DFT results

At the DFT-r2SCAN level, hexagonal La2IrGe3 (lanthanum iridium germanide) (space group P6/mmm) shows an unscreened Drude ħω_p of 2.95 eV, a smallest principal value of unscreened ħω_p of 2.86 eV, a first (lowest) plasmon energy of 13.93 eV, a solar absorptivity of the opaque material of 50 %, a luminous transmittance of a 10 nm thick film of 28 % and a spectral extent of optical hyperbolicity of 0.00 eV.